First-principles data

RPBE//r2SCAN+rVV10 predicts that the reaction O-H* + Cu(hfac)2 → O-Cu(hfac)* + Hhfac (first ligand exchange) on α-cristobalite SiO2(101) terminated by 4.9 non-geminal single silanol groups per nm² (1.63 nm² cell) (remark: r2SCAN+rVV10 missed its lab check on barriers; the saddle may be that of another motion) has an overall kinetic barrier for reaction and desorption (largest cumulative climb between any state and a later one) of 1.63 eV.
rev-vdW-DF2//r2SCAN+rVV10 predicts that the ligand transfer F* + AlCl(CH3)2 → CH3* + AlFCl(CH3), which hands CH3 to a top Hf atom (originally bonded to 5 F and 1 O) on amorphous HfO2 film surface carrying 6.7 fluorine atoms per nm² (1.19 nm² cell) (remark: r2SCAN+rVV10 missed its lab check on barriers; a more strongly bound state lies off this path; one patch of a glass that a learned potential made; the barrier may be largely the molecule's release from another site; the surface is metastable, as it has a lower form) has an overall barrier height with desorption, max(E_j − E_i) for state j after state i of 1.97 eV.
HSE06-D3(BJ)//r2SCAN+rVV10 gives the reaction OH* + aniline → NHPh* + H2O (surface group's replacement) on hydroxylated bixbyite In2O3(111) surface with a bridging OH density of 3.4 nm⁻² (1.78 nm² cell) (remark: not checked against measurements; a higher saddle may lie on the way; the path ends above the lowest product, and the step's own rise may be far lower; the product isn't quite the equation's) an overall kinetic barrier for reaction and desorption (largest cumulative climb between any state and a later one) of 1.93 eV.
BEEF-vdW on rescaled rev-vdW-DF2 geometries predicts that inward diffusion of F at the Si/Ti-terminated Ti5Si3(0001) surface (2.1 F atoms/nm², from its most stable site up to 2.15 Å deep to that 2.15 to 4.3 Å deep) (remark: not checked against measurements; not fully relaxed) has an overall classical barrier height (ZPE excluded) of 1.70 eV.